First-principles data

tetragonal Ag7Cu3 (P4mm, #99), (110) surface, 4.0 Å thick film
functional: r²SCAN
workfunction: 4.31 eV

tetragonal MgIrZn (I4mm, #107), (110) surface, 13.3 Å thick film
functional: r2SCAN+SOC
workfunction: 4.41 eV

Mg5Pd4Sn (P4/mmm), (110) surface, 8.8 Å film
functional: BEEF-vdW
workfunction: 4.16 eV

tetragonal YRh2Zn2 (P4/mbm, #127), (100) surface, 18.0 Å thick film
functional: PBEsol
workfunction: 4.45 eV

tetragonal Ag3Te2 (P-42_1m, #113), (101) surface, 8.3 Å thick film
functional: r²SCAN
remark: doubtful: this method may have relaxed the cell to another structure than the given one
workfunction: 5.44 eV

Pd5Sn (Cmme), (110) surface, 9.1 Å film
functional: BEEF-vdW
workfunction: 5.14 eV

Zr6CN2 (P-31m), (10-10) surface, 19.6 Å film
functional: SOGGA
workfunction: 3.05 eV

Mg5Rh6Sn (Cmmm), (010) surface, 6.6 Å film
functional: HSE06
remark: doubtful
workfunction: 4.32 eV

tetragonal TiAgAl2 (I-4m2, #119), (100) surface, 3.9 Å thick film
functional: PBEsol+SOC
workfunction: 3.98 eV

Nb3ReSe8, W substituting for Nb (site 3 of 3) in a sheet, 1 in 9
functional: PBEsol
workfunction: 5.30 eV

monoclinic Pt3Pd7 (C2/m, #12), (100) surface, 6.9 Å thick film
functional: HSE06
workfunction: 4.87 eV

PdAu2Cu2Zn2, (001) surface slab, around 12 Å in thickness, indices relative to the ordered structure's axes, outermost Au exchanged for Cd
functional: r²SCAN
workfunction: 4.02 eV

monoclinic Ag5Cu2 (C2/m, #12), (100) surface, 9.5 Å thick film
functional: PBEsol
workfunction: 4.41 eV

monoclinic Au2Ag3 (C2/m, #12), (001) surface, 13.6 Å thick film
functional: MS1
workfunction: 4.22 eV

PtAu3, (110) surface slab, approx. thickness: 8 Å, orientation: {100} (parent cubic basis)
functional: MS-B86bl
workfunction: 5.20 eV

CoNiB (Fdd2), (010) surface, 6.9 Å film
functional: LDA
workfunction: 5.60 eV

rhombohedral Pt2CuIn4 (R-3m, #166), (11-20) surface, 4.3 Å thick film
functional: r2SCAN+SOC
workfunction: 4.26 eV

AuSb (Fm-3m), (110) surface, 6.0 Å film
functional: HSE06
remark: doubtful
workfunction: 4.56 eV

trigonal CoAuIn3 (P3m1, #156), (11-20) surface, 6.7 Å thick film
functional: PBEsol
workfunction: 4.41 eV

tetragonal Ti4RhPd (P4/mmm, #123), (101) surface, 11.6 Å thick film
functional: HSE06
workfunction: 3.23 eV

tetragonal Hf8Al (I4/mmm, #139), (001) surface, 6.4 Å thick film
functional: MS-PBEl
workfunction: 3.71 eV

orthorhombic Au3Sb2 (Ibam, #72), (010) surface, 17.0 Å thick film
functional: PBEsol
workfunction: 4.52 eV

tetragonal La2O (P4/mmm, #123), (110) surface, 7.7 Å thick film
functional: HSE06
workfunction: 2.38 eV

Ni3Sn-type Ni3In, (10-10) surface, 13.7 Å thick film
functional: r²SCAN
remark: doubtful
workfunction: 4.43 eV

orthorhombic Sr3ZnIn (Cmcm, #63), (010) surface, 10.8 Å thick film
functional: PBEsol
workfunction: 2.61 eV

Zr3Au3Cu2 (P-62m), (10-10) surface, 17.8 Å film
functional: r²SCAN
workfunction: 4.43 eV

hexagonal VPt3 (P6_3/mmc, #194), (0001) surface, 8.9 Å thick film
functional: TM
workfunction: 5.33 eV

LaRhGe2 (Cmcm), (001) surface, 4.3 Å film
functional: r²SCAN
workfunction: 3.97 eV

ScPd7Ge2, (100) film, about 8 Å thick (on the ordered crystal's own axes), with Cu for the outermost Pd
functional: PBEsol
remark: doubtful: the cells may differ in a second way, such as a distortion that only some of them made, so their differences needn't come from the stated change
workfunction: 4.39 eV

Hf3P (Cmcm), (010) surface, 15.4 Å film
functional: PBEsol
workfunction: 4.12 eV

tetragonal IrRh2Zn (I4/mmm, #139), (100) surface, 5.7 Å thick film
functional: PBEsol
workfunction: 5.23 eV

orthorhombic IrNi5Zn6 (Cmmm, #65), (010) surface, 18.3 Å thick film
functional: HSE06
workfunction: 4.57 eV